crystal, system, theory, IP [eV]
germanium(II) sulfide (GeS), "two-dimensional crystal, -2% biaxial strain in its plane", HSE06@PBE, 5.2